First-principles data

- 4H-silicon carbide (P63mc), carbon–fluorine defect pair (C_Si–F_C), on the hexagonal site of Si and the quasi-cubic site of C, net spin 0 μB at charge +3 and 1 μB at charge +2, in a metastable form at charge +3: DFT-r2SCAN (remark: such energies were too low in their lab check) vertical emission energy for radiative capture of an electron by the defect in charge state +3 1.82 eV, vertical defect-to-conduction-band transition energy, initial charge +2 2.48 eV, vertical photoluminescence energy for hole capture at charge +2 0.13 eV, vertical photoionisation energy for hole release from charge state +3 0.79 eV
- m-zirconia, palladium on the zirconium site, net spin 0 μB at charge 0 and 1 μB at charge -1: DFT-r2SCAN (remark: such energies were too low in their lab check) vertical emission energy for radiative capture of an electron by the defect in charge state 0 1.30 eV, vertical defect-to-conduction-band transition energy, initial charge -1 3.40 eV
- bixbyite In2O3 (Ia-3), Ru on In's site, on the In site with 6 O neighbours at a mean 2.18 Å, net spin 2 μB at charge +1 and 1 μB at charge 0: DFT-HSE06 (remark: the host also self-traps holes; such energies were too low in their lab check) vertical photoluminescence energy for hole capture at charge 0 1.74 eV
- rutile titanium dioxide (P42/mnm), gold on the titanium site, net spin 0 μB at charge -1 and 1 μB at charge -2: HISS (remark: depends on the cell's size; a lower state was found; such values missed their lab check) vertical emission energy for radiative capture of an electron by the defect in charge state -1 0.13 eV, vertical defect-to-conduction-band transition energy, initial charge -2 2.62 eV
- alpha-Al2O3 (R-3c), vanadium (V, which isn't a vacancy) on Al's site, net spin 0 μB at charge +2 and 1 μB at charge +1: HISS (remark: such values missed their lab check) vertical emission energy for radiative capture of an electron by the defect in charge state +2 6.58 eV, vertical defect-to-conduction-band transition energy, initial charge +1 9.35 eV, vertical photoluminescence energy for hole capture at charge +1 0.10 eV, vertical photoionisation energy for hole release from charge state +2 2.87 eV
- zinc-blende gallium arsenide (F-43m), oxygen–hydrogen defect pair (O_As–H_i), net spin 0 μB at charge +2 and 1 μB at charge +1: DFT-r2SCAN (remark: one charge is never the lowest (negative U); such energies were too low in their lab check) vertical emission energy for radiative capture of an electron by the defect in charge state +2 0.17 eV, vertical photoionisation energy for hole release from charge state +2 0.79 eV
- HfZrO4 (Pc), S on O's site, on the O site with 2 Hf + 1 Zr neighbours at a mean 2.11 Å, net spin 1 μB at charge +3 and 0 μB at charge +2, in a metastable form at charge +2: DFT-HSE06 (remark: one charge is never the lowest (negative U); such energies were too low in their lab check) vertical emission energy for radiative capture of an electron by the defect in charge state +3 3.09 eV